Simulation summary

1. bare Al(111), ordered monolayer of the carboxylic acid C7H5F9O2 (R-COOH → RCOO* + ½ H2, R = 1H,1H,2H,2H-perfluorohexyl), 2.9 molecules per nm², 1 per cell: rev-vdW-DF2 (remark: not checked against measurements) substrate work function before coating 4.22 eV
2. clean Rh(111), ordered monolayer of the carboxylic acid C5H10O2 (R-COOH → RCOO* + ½ H2, R = butyl), packing density 4.6 molecules/nm², 2 per supercell: optB88-vdW on rev-vdW-DF2 geometries (remark: not checked against measurements; noisy by about 0.05 eV) substrate work function before coating 5.46 eV
3. clean Ir(111), ordered monolayer of the phosphonic acid C18H39O3P (R-PO(OH)2 → RPO3H* + ½ H2, R = octadecyl), packing density 5.24 molecules/nm², 1 per supercell: BEEF-vdW on rev-vdW-DF2 geometries (remark: not checked against measurements) substrate work function before coating 5.72 eV
4. clean Ta-terminated θ-TaN(0001), ordered monolayer of the amine C12H27N (R-NH2 → RNH2*, R = dodecyl), packing density 4.48 molecules/nm², 1 per supercell: optB88-vdW on rev-vdW-DF2 geometries (remark: not checked against measurements; noisy by about 0.05 eV) substrate work function before coating 5.26 eV